{"compound": "one Cs atom on free-standing pristine monolayer GaSe", "system": "where it lands", "method": "r2SCAN+rVV10", "remark": "this method missed its lab check", "normal distance to the central plane of the 2D layer [Å]": 5.16}
{"compound": "thermally activated ALD of Ir on the (211) face of iridium by dosing bis(ethene)(cyclopentadienyl)iridium and then O3", "system": "doses: 10 Pa for 2 s then 100 Pa for 10 s, with 5 s purges", "method": "a mean-field microkinetic model on r2SCAN+rVV10//rev-vdW-DF2 (worse than guessing on published processes)", "remark": "this model missed its lab check; every site acts as a step edge in the model; the precursor already loosens a ligand as it lands; the model has no sink for the precursor's carbon, so any that stays limits growth; crowding rests on a rough rule; saturation is unsure, as dense layers rebuild the surface; self-limited growth", "net Ir gain per ALD cycle at a substrate temperature of 400 °C [atoms/nm²]": 3.3}
{"compound": "H-saturated diamond(111) at one H per top C atom", "system": "reaction C-H* + ZnEt2 → C-ZnEt* + C2H6 (ligand exchange on a hydrogen-ended surface), slab model with a 0.88 nm² lateral cell", "method": "r2SCAN+rVV10", "change in activation energy on including ZPE, with the adsorbed state as the initial state [eV]": -0.14, "ZPE(TS) − ZPE(separated reactants) [eV]": -0.12, "change in zero-point energy on adsorption, before reaction [eV]": 0.02, "ΔZPE of reaction (separated reactants → separated products) [eV]": -0.02}
{"compound": "V_O plus 2 N replacing 2 neighboring O, near the a-SiO2/a-InGaZnO4 heterointerface", "system": "within non-crystalline InGaZnO4, 3.3 Å from interface no. 1", "method": "hybrid DFT (HSE06)", "remark": "one site in one model; this method missed its lab check", "isotropic part of the 14N hyperfine tensor at the atom with the largest spin, charge state +4 [MHz]": 23.9}
{"compound": "amorphous In-Zn mixed oxide with a molar In-to-Zn ratio of 1:2", "system": "O atom (bonded to 4 Zn; 3.31 Å from the defect) at interstitial H (charge -1; as H on metal; nearest metals Zn at 1.7 Å, Zn at 1.7 Å, Zn at 2.6 Å, Zn at 2.7 Å and Zn at 2.9 Å)", "method": "DFT (r2SCAN)", "remark": "such values missed their lab check; a learned potential made the glass; usually not the lowest form at this charge; includes a lasting rearrangement of the glass; the sign means little, as η is near 1", "oxygen-17 quadrupolar coupling C_Q [MHz]": 2.24, "η (EFG)": 0.95}
{"compound": "amorphous In-Zn mixed oxide with a molar In-to-Zn ratio of 1:3", "system": "O atom (neighbours Zn at 1.81 Å (which has 3 O), Zn at 1.88 Å (4 O), Zn at 2.06 Å (4 O), Zn at 2.07 Å (4 O); 2.76 Å from the defect) at an O vacancy (charge +2; the missing O was bonded to 1 In and 3 Zn; nearest metals Zn at 2.4 Å, In at 2.4 Å, Zn at 2.5 Å, Zn at 2.7 Å and Zn at 2.9 Å)", "method": "DFT (r2SCAN)", "remark": "such values missed their lab check; a learned potential made the glass", "oxygen-17 quadrupolar coupling C_Q [MHz]": 3.87, "η (EFG)": 0.52}
{"compound": "single-atom Pt adsorbate on free-standing penta-PdSe2 monolayer", "method": "r2SCAN+rVV10", "remark": "the same atoms are lower as another defect; depends on the cell's size; not checked against measurements", "E^f[D^0] with fcc Pt as the Pt reservoir [eV]": 1.94}
{"compound": "polar Pca2₁ Hf0.5Zr0.5O2 containing Ba on 3.12% of cation sites together with compensating O-site vacancies on 1.56% of O sites", "system": "(111) thin film, in-plane biaxial strain 0%, one Zr16Hf15BaO63 quasirandom supercell, homogeneous ferroelectric switching with the path passing through the tetragonal polymorph", "method": "r2SCAN+rVV10", "remark": "not checked against measurements", "polarization reversal barrier [meV per formula unit]": 69.3, "E_reversed − E_initial (dopants fixed in place) [meV per formula unit]": 53.8, "half the switched polarization along c [μC cm⁻²]": 47.9, "spontaneous polarization Ps perpendicular to the film plane [μC cm⁻²]": 27.9}
{"compound": "4H-silicon carbide", "space_group": "P63mc, No. 186", "system": "As_i, 4H host, 1×10²⁰ defects per cm³ in charge state +5, scattering by free electrons and holes omitted", "method": "HSE06 (partly with r2SCAN force constants) + T-matrix and Boltzmann transport", "remark": "the same calculation in r2SCAN missed its lab check on dopants that give free carriers; the defect's scattering is probably a little low; from a small supercell, whose images affect the defect strongly", "avg. phonon-defect scattering rate (ΔIFC only, f = 2 THz) [ns⁻¹]": 0.12, "avg. phonon-defect scattering rate (ΔIFC only, f = 3 THz) [ns⁻¹]": 0.77, "avg. phonon-defect scattering rate (ΔIFC only, f = 4 THz) [ns⁻¹]": 3.1, "avg. phonon-defect scattering rate (ΔIFC only, f = 6 THz) [ns⁻¹]": 26, "avg. phonon-defect scattering rate (ΔIFC only, f = 8 THz) [ns⁻¹]": 180, "avg. phonon-defect scattering rate (ΔIFC only, f = 12 THz) [ns⁻¹]": 260}
{"compound": "purple gold", "space_group": "Fm-3m, No. 225", "system": "Ag_Al", "method": "PBEsol on r2SCAN geometries", "remark": "not checked against measurements", "solution energy of Ag relative to bulk Ag and bulk Al [eV]": 0.97}
{"compound": "surface-hydroxylated (0001) α-Al2O3 (areal density of bridging OH = 15.3 nm⁻²)", "system": "surface O atom (bonded to H and 2 Al, and to Hf of the adsorbate; donating 2 H bonds to O; level with the adsorbate-free surface's top heavy atom) beside the adsorbed product of the step O-H* + HfI4 → O-HfI3* + HI, adsorbate coverage of 0.73 per nm²", "method": "r2SCAN+rVV10", "remark": "the product may have lower forms", "bonded O–H distance [Å]": 0.99, "smallest bonded O–Al distance [Å]": 1.91, "max. O-Al bond distance [Å]": 2.04, "length of the O-Hf bond to the adsorbed species [Å]": 2.18, "shortest H···acceptor distance for H-bonds donated to O [Å]": 2.05}
{"compound": "polar orthorhombic (Pca21) Hf0.5Zr0.5O2", "system": "(101) film at +1% biaxial strain, one quasi-random Hf16Zr16O64 cell, uniform polarization reversal through the tetragonal structure", "method": "HSE06 on r2SCAN+rVV10 geometries", "remark": "not checked against measurements", "polarization reversal barrier [meV per formula unit]": 54.9}
{"compound": "Pd2Al3", "space_group": "P-3m1, No. 164", "system": "isolated [0001] nanowire with a diameter of 0.82 nm, made, 17 atoms per unit cell, composition Al10Pd7, T = 300 K, transport along the wire axis, projected onto atomic spheres", "method": "DFT (r2SCAN)", "G_undercoordinated/G_total (ballistic) [%]": 86.0}
{"compound": "the reaction Ni(acac)2* + H* → Ni(acac)* + Hacac* on Al-terminated Ni2Al3(10-11)", "system": "Hacac: acetylacetone (enol), acac: acetylacetonate", "method": "r2SCAN+rVV10//rev-vdW-DF2", "remark": "the same calculation in rev-vdW-DF2 missed its lab check; a much lower path may exist; only an estimate, as no saddle converged", "Ea relative to separately adsorbed reactants [eV]": 3.43}
{"compound": "adsorbed SiH2I on CoSi(100) (mixed Co/Si termination, PF3 precoverage 4.3 nm⁻²)", "system": "slab area 1.17 × 10⁻¹⁴ cm² per cell", "method": "RPBE//rev-vdW-DF2", "remark": "the same calculation in rev-vdW-DF2 missed its lab check on clean surfaces", "formation energy referenced to gas-phase SiH4, HI and H2 [eV]": -0.32, "adsorption energy relative to that on the clean surface (positive = destabilized) [eV]": 1.46}
{"compound": "wet chemical oxidation of the Si-Ge bond in SiGe (cluster model SiH2(GeH3)-GeH3) by HO2⁻ in water", "system": "+1 explicit H2O, [etchant] = 1 M, multi-step oxidation mechanism", "method": "PBE0-D3(BJ)/SMD//B3LYP-D4", "remark": "this method missed its lab check; the change with temperature is unreliable; with so few waters the barrier may be far off; ωB97M-V's barriers for Ge and SiGe are far above those from measured etch rates", "log10 of the reaction rate per bond in 1/s from the Eyring equation at 80 °C with 1 M etchant": 6.2}